First-principles data

With MS-B86bl, we obtain for V_N^{×} in cubic Mg3AuN (Pm-3m) (40 atoms/cell) (remark: doubtful) a DOS within ~0.4 eV of EF of 0.306 states/eV per atom. With DFT (PBEsol), we obtain for Ni_Si^{×} in tetragonal NiSi2 (I4/mmm) (biaxially strained by -0.75% in the (001) plane, supercell of 24 atoms, nickel-rich) an E_form of -0.92 eV. With DFT (r2SCAN), we obtain for V_Fe^{×} in tetragonal Be12Fe (I4/mmm) (52 atoms/cell) an average nearest-neighbor outward relaxation at the defect site of 0.040 Å and a greatest distance moved by any host atom of 0.045 Å. With DFT (PBEsol), we obtain for InGa3Al2Sb6 (P2) a DOS within ~0.4 eV of EF of 0.383 states/eV per atom. Calculations on tetragonal Cs2AgBiI4Br2 (I4/mmm) with PBEsol+D3 (remark: doubtful: it includes the strain energy of another functional's geometry) yield a formation energy per atom of -1.25 eV per atom. With DFT (r2SCAN), we obtain for the (110) surface of LiTaCoGa (F-43m) (10.3 Å film) a ⟨dNN⟩ of 2.462 Å, a z_max − z_min of the slab's atomic positions of 10.92 Å and a minimum atomic pair distance r_min of 2.349 Å. Calculations on Ta_Mo^{×} in tetragonal TaMo2 (I4/mmm) (27 atoms/cell) with DFT (r2SCAN) yield a DOS within ~0.4 eV of EF of 0.485 states/eV per atom. With hybrid DFT (HSE06), we obtain for Cu_Ir in cubic Hf2MnIr (Fm-3m) (1 out of 8) (remark: doubtful: it includes the strain energy of another functional's geometry) an energy of substitution of 2.87 eV. Calculations on Ga substituting for In in Ir3InAl2 (P4/mmm) (1 in 4) with WC yield a DOS within ~0.4 eV of EF of 0.244 states/eV per atom. Calculations on a (101)-oriented tetragonal RhPd5 surface (P4/mmm) (10.6 Å thick) with DFT (PBEsol) yield a calculated band gap of 0.00 eV. With DFT (PBEsol), we obtain for Na substituting for Sr in RaSrBr4 (R-3m) (1 in 4) an energy of substitution of 4.32 eV. Calculations on Pb_Ag in rhombohedral AgNi2AsO6 (R3) (1 out of 4) with DFT (r2SCAN) yield an energy of substitution of -1.89 eV. With hybrid DFT (HSE06), we obtain for a (11-20)-oriented hexagonal Ru5Pt surface (P-6m2) (6.8 Å thick) a work function of 4.63 eV. With DFT (r2SCAN), we obtain for orthorhombic Y3GaO (Cmcm) a V/N of 21.2 Å³ per atom. With DFT (PBEsol), we obtain for Li_i^{×} in trigonal Cu2HfAs2 (P-3m1) (30 atoms/cell) a DOS within ~0.4 eV of EF of 0.273 states/eV per atom. Calculations on the (110) surface of Ti2Nb2CN3 (P4mm) (4.3 Å film) with N12 yield a work function of 2.75 eV.